Simulation summary

1. aqueous Si-Ge scission with F⁻ as the etching species (SiF<sub>3</sub>-Ge(SiH<sub>3</sub>)<sub>3</sub> cluster for SiGe), associative pathway, 3 additional explicit waters, etchant concentration 1 mol/L: PBE0-D3(BJ)/SMD//B3LYP-D4 (remark: this method missed its lab check) G<sub>rel</sub> of the 1st intermediate (adduct, T = 25 °C, referenced to separated reactants) -20.4 kJ mol⁻¹, ΔG of TS2 vs. separated reactants (Si–O formation, 25 °C) 1.0 kJ mol⁻¹, Gibbs energy ΔG of the 2nd intermediate (addition complex) relative to the infinitely separated reactants at 25 °C -11.5 kJ mol⁻¹, Gibbs free energy of TS3 (Si-Ge bond cleavage) relative to the separated reactants at 25 °C 0.4 kJ mol⁻¹, Gibbs free energy of intermediate 3 (bond cleaved, new group on the central atom) relative to the separated reactants at 25 °C -15.9 kJ mol⁻¹, ΔG<sub>INT4</sub> relative to infinitely separated reactants (bond cleaved, new group on the centre), 25 °C -12.6 kJ mol⁻¹
2. bare rutile TiO<sub>2</sub>(110), ordered monolayer of the carboxylic acid C12H22O2 (R-COOH → RCOO* + H*, R = undec-10-enyl, H* on a surface anion), Γ = 3.49 molecules nm⁻², 2/cell: BEEF-vdW on rev-vdW-DF2 geometries (remark: not checked against measurements; sensitive to the slab's thickness; protons moved, so the layer isn't quite the equation's product) ΔE<sub>rxn</sub> per molecule (vs uncoated surface + gas, negative if favourable) -1.84 eV
3. *Al(CH<sub>2</sub>CHCH<sub>2</sub>)(C<sub>2</sub>H<sub>5</sub>)<sub>2</sub> → *Al(C<sub>2</sub>H<sub>5</sub>)<sub>2</sub> + *CH<sub>2</sub>CHCH<sub>2</sub> on the Al-terminated (10-11) facet of Ni<sub>2</sub>Al<sub>3</sub>: harmonic transition-state theory on optB88-vdW//rev-vdW-DF2 (remark: the same calculation in rev-vdW-DF2 missed its lab check on barriers) log10 k<sub>fwd</sub> (s⁻¹) at 200 °C 12.6, log10 k<sub>fwd</sub> (s⁻¹) at 300 °C 12.7, log10 k<sub>fwd</sub> (s⁻¹) at 400 °C 12.7, log10(k<sub>rev</sub>/s⁻¹) at 300 °C, per site at unit coverages 8.8, reactive sticking coefficient at 300 °C (log10) 0.0
4. SiHI<sub>2</sub>* dissociation to SiI<sub>2</sub>* + H* on the Ti<sub>5</sub>Si<sub>3</sub>(0001) surface exposing both Si and Ti: harmonic transition-state theory on RPBE//rev-vdW-DF2 (remark: the program warned about an electronic state) log10 k<sub>fwd</sub> (s⁻¹) at 200 °C 8.6, log10 k<sub>fwd</sub> (s⁻¹) at 300 °C 9.4, log10 k<sub>fwd</sub> (s⁻¹) at 400 °C 10.0, log10(k<sub>rev</sub>/s⁻¹) at 300 °C, per site at unit coverages 1.7
5. the reaction Rh(CH2CHCH2)3* → Rh(CH2CHCH2)2* + CH2CHCH2* on Rh(111) precovered with 3.8 I per nm², 1.57 nm² cell: harmonic transition-state theory on rev-vdW-DF2 (remark: this method missed its lab check on clean surfaces' barriers; any barrier to entering the layer is left out; only an estimate, as no saddle converged) log10 of the reactive uptake coefficient at 300 °C, excluding site blocking by the layer 0.0
6. pristine (001) facet of C54-type TiSi<sub>2</sub>, Si atom (bonded to 2 H, and to 2 Si and Ti of the surface) of intact adsorbed SiH2, areal coverage of 0.64 per square nanometer: PBEsol ΔSCF on r2SCAN+rVV10 geometries (remark: not checked against measurements; the thin slab distorts; the surface is metastable, as it has a lower form) E<sub>B</sub>(Si 2p3/2) + Φ(adsorbate-free surface) − E<sub>B</sub>(Si 2p3/2 of Si bonded to 2 H in gas-phase SiH<sub>2</sub>) -4.76 eV
7. hydrolysis of the Si-P bond of Si(OH)<sub>3</sub>-PH<sub>2</sub> (a cluster model of phosphorus-doped silicon) in aqueous solution, in neat water with 3 additional explicit waters, associative route: DLPNO-CCSD(T)/CBS//B3LYP-D4 plus ωB97M-V/SMD solvation (remark: this method missed its lab check) ΔG<sub>RC</sub> relative to isolated reactants (T = 25 °C) 14.4 kJ mol⁻¹, ΔG of TS1 for Si-O bond formation at 25 °C with respect to the separate reactants 58.4 kJ mol⁻¹, G<sub>rel</sub> of the 1st intermediate (adduct, T = 25 °C, referenced to separated reactants) 54.9 kJ mol⁻¹, Gibbs free energy ΔG at 25 °C of the second transition state, in which the Si–P bond breaks and H is transferred, referenced to infinitely separated reactants 94.9 kJ mol⁻¹, relative free energy of the bond-cleaved second intermediate bearing a new group on its center (25 °C, sum of isolated reactants set to zero) 67.3 kJ mol⁻¹, G<sub>rel</sub> of the 3rd TS (H transfer, T = 25 °C, zero at separated reactants) 75.7 kJ mol⁻¹
8. monoclinic HfO2(010) between TiN(001) electrodes with 7.5 more O per nm², Hf atom (bonded to 5 O at 2.03 to 2.27 Å and 1 N at 2.05 Å; bonded to the added N; 3.0 Å into the monoclinic HfO2(010) from the electrode's outer plane) at N on O's site (1.5 Å into the monoclinic HfO2(010) from the electrode's outer plane) in a stack: DFT (r2SCAN) (remark: one small model of the interface; includes a wider rearrangement of the stack) Hf Bader charge (ground state) 2.67 e, change in the atom's electron count on creating its core hole, for bands within about 1 eV of the Fermi level 0.12
9. MeCp-precovered Ir(111) (1.9 ligands/nm²) with adsorbed CH<sub>3</sub>CH<sub>2</sub>I, slab cell with a surface area of 1.61 nm²: optB88-vdW//rev-vdW-DF2 (remark: the same calculation in rev-vdW-DF2 missed its lab check on clean surfaces) binding energy to the surface (negative if bound) -1.05 eV
10. AlAs (F-43m), As recoil, 144-atom simulation box at 0 K, one trajectory at recoil energy 17.2 eV, 4 bonded Al neighbours, knock-on along [0.17 -1 0.01] at 48° to the direction towards one of them, Al atom 4.4 Å forward along the recoil axis and 1.6 Å off it: DFT (r2SCAN) (remark: not checked against measurements) maximum potential energy along the trajectory relative to the perfect crystal 13.27 eV
11. bare Si(001)-(2×1) surface, biaxial strain +1.5%, reaction Ge (adatom) + Si (top layer) → Ge (top layer) + Si (adatom) (an adatom's exchange into the top layer), in-plane supercell area 2.44 nm²: rev-vdW-DF2//r2SCAN+rVV10 (remark: not checked against measurements; a bare dimer is flat rather than buckled in some state; a spin crossing wasn't calculated; its electronic state is in doubt; on this stretched face a flat dimer may be lower) kinetic barrier, largest minimum-to-TS energy rise 1.14 eV
12. a-In–Ga–Zn–O with cation ratio In:Ga:Zn = 1:4:1, Ga atom (bonded to 4 O; 2.73 Å from the defect) at an O vacancy holding one H (charge -1; as H on metal; the missing O was bonded to 3 Ga; nearest metals Ga at 1.6 Å, Ga at 1.7 Å, Ga at 2.1 Å, Ga at 3.4 Å and Ga at 3.5 Å): DFT (r2SCAN) (remark: such values missed their lab check; a learned potential made the glass; metals trap two of the electrons, and in HSE06 such forms are almost never as stable as charge +1) ⁷¹Ga quadrupole coupling C_Q (eQV_zz/h) 15.1 MHz, EFG asymmetry parameter η 0.66
13. an As vacancy near the interface of Al2O3 on As-terminated GaAs(001), 3.6 Å into the GaAs from interface 1, the upper As-terminated (001) face of GaAs against Al2O3, at a site bonded to 4 Ga: hybrid DFT (HSE06) (remark: one site in one model; one charge is only metastable; the defect moves or rebonds away from this site; not converged with the cell's size; this method missed its lab check; includes rebonding) defect level above the GaAs VBM for a change of charge from -2 to -1 with atoms frozen in the initial-state geometry 0.17 eV, reorganisation energy released in charge state -1 after vertical charge transition from -2 1.09 eV, ΔQ (-1/-2) 34.3 amu^½ Å
14. amorphous In-Ga-O with In:Ga = 2:1, In atom (bonded to 6 O; to 5 O without the defect; 3.45 Å from the defect) at interstitial H (charge -1; as a hydroxyl; nearest metals Ga at 2.4 Å, In at 2.5 Å, In at 2.7 Å, In at 2.9 Å and In at 3.0 Å): DFT (r2SCAN) (remark: not checked against measurements; a learned potential made the glass; the structure isn't a minimum in HSE06; it may ionize in a larger cell; metals trap two of the electrons, and in HSE06 such forms are almost never as stable as charge +1; without the cell's charged background, about 0.2 eV higher per unit of positive charge; with the core hole its sign may differ) ΔE<sub>B</sub>(In 1s, initial state) with respect to the pristine-film In average 0.12 eV, initial-state indium 1s core-electron binding energy minus that of the same atom without the defect -0.15 eV
15. a-In–Ga–Zn–O with cation ratio In:Ga:Zn = 3:2:1, In atom (neighbours O at 2.05, 2.22, 2.24, 2.38 and 2.42 Å; H at 1.80 Å; nearest metal Zn at 2.86 Å; 1.8 Å from the defect) at interstitial H (charge -1; as H on metal; nearest metals In at 1.8 Å, Ga at 2.4 Å, Ga at 2.9 Å, In at 2.9 Å and Zn at 3.0 Å): DFT (r2SCAN) (remark: not checked against measurements; a learned potential made the glass; usually not the lowest form at this charge; without the cell's charged background, about 0.2 eV higher per unit of positive charge; with the core hole its sign may differ) ΔE<sub>B</sub>(In 1s, initial state) with respect to the pristine-film In average 0.24 eV, initial-state indium 1s core-electron binding energy minus that of the same atom without the defect 0.08 eV
16. m-HfO<sub>2</sub>, substitutional indium impurity at the hafnium site paired with a substitutional niobium impurity at the hafnium site, charge +1, spin 1/2, about C1 symmetry, nucleus: In with 7 O at 2.09 to 2.34 Å, part of the defect, 2.21 Å from the atom with the most spin: r2SCAN on HSE06 geometries (remark: the isotropic part lacks core polarization) A<sub>iso</sub>(¹¹⁵In) -73.6 MHz, ¹¹⁵In anisotropic HF coupling A<sub>aniso</sub> (A∥ = A<sub>iso</sub> + 2A_aniso) -1.69 MHz